Calculated properties

Ba2ZrSnO6 [P4/mmm] was studied in GGA-PBEsol, where its static dielectric constant equals 34.0. WS2 [P63/mmc] (+4.5% biaxial strain in the (0001) plane) was studied in PBE+D3(BJ), where its static dielectric constant equals 12.4. Experiment gives PbTiO3 (P4mm) a static permittivity of 200 (perovskite, approximate value). tetragonal perovskite PbTiO3 was studied in GGA-PBE, where its static dielectric constant equals 32.9. As measured, unstrained LaLuO3 (perovskite, Pnma) has a static permittivity of 22 (single crystal). Within GGA-PBE, LaLuO3 [P3m1] (-0.8% uniaxial strain along [0001]) is found to have a static dielectric constant of 23.3.